Computed values

monoclinic NaInGe2O6 in C2/c, no. 15, start: r²SCAN by G₀W₀@r2SCAN => least direct gap by G0W0 from r2SCAN 5.58 eV, excess of the least direct gap over the band gap by G0W0 from r2SCAN 0.25 eV
rhombohedral BiSbSeBr in R-3m, no. 166, start: r²SCAN by G₀W₀@r2SCAN => least direct gap by G0W0 from r2SCAN 0.75 eV, excess of the least direct gap over the band gap by G0W0 from r2SCAN 0.09 eV